At the ωB97X-D3(BJ) level, the gas-phase abstraction Sb(N(CH3)2)3 + Cl → Sb(CH3NCH2)(N(CH3)2)2 + HCl shows a Hirshfeld charge on the Sb in the first product of 0.47 e, a Cl-H distance (new bond in the second product) of 1.28 Å, a Cl-H Mayer bond order (new bond in the second product) of 0.99 and a Hirshfeld charge on the Cl in the second product of -0.13 e.